Simulation summary

| Crystal | System | Method | Remark | Binding energy offset of the aluminum 2p3/2 photoemission peak from the substrate's own peak [eV] | Initial-state component of the Al 2p3/2 binding energy shift with respect to the substrate line [eV] | Core-hole screening contribution to the Al 2p3/2 BE shift relative to the substrate signal [eV] |
|---|---|---|---|---|---|---|
| clean (0001) face of Al₂O₃ in the alpha phase | surface Al atom (bonded to 3 O, and to Cl of the adsorbate; 0.4 Å above the adsorbate-free surface's top heavy atom; one of 3 alike) beside intact adsorbed TiCl4, at a coverage of 0.73/nm² | r2SCAN ΔSCF on r2SCAN+rVV10 geometries | its lab check passed, but had no case like this; partly dissociated, with a bond stretched by over 18% | 0.36 | 0.18 | 0.18 |